{"formula": "SrFe2AsP", "sg": "I4mm", "xc": "HSE", "calculated least direct gap [eV]": 0.57}